Task: estimate the HSE06 ΔSCF on r2SCAN+rVV10 geometries result for an N atom (in a molecule with no bond to the surface; bonded to C and N; accepting an H bond from O) of intact adsorbed 1,2,4-triazole on α-cristobalite SiO2(101) surface with 2.4 OSi(CH3)3 and 2.4 OH groups per nm² (adsorbed at a surface density of 0.61 × 10¹⁴ per cm²) (remark: not checked against measurements; one of several forms of this termination).
Answer: core-level N 1s binding-energy shift (relative to N bonded to C and N in gaseous triazole) -0.93 eV

Task: estimate the PBEsol on HSE06 geometries result for the Ta–Sc complex (Ta_Hf–Sc_Hf) in monoclinic hafnium oxide (charge +1, spin 1/2, about C1 symmetry, nucleus: Hf with 7 O at 2.04 to 2.21 Å, 2.14 Å from the atom with the most spin).
Answer: net spin on the atom (in its Voronoi cell) -0.010 electrons